* orthorhombic perovskite potassium niobate: mTASK conduction-band effective mass 0.57 m₀